Calculated properties

With HSE06 hybrid DFT, we obtain for potassium in an interstitial position in paratellurite (tellurium(IV) oxide) (remark: this charge state isn't settled) a dNN(K–O) at q = +1 of 2.39 Å, a dNN(K–O) at q = 0 of 2.41 Å and a dNN(K–O) at q = -1 of 2.48 Å.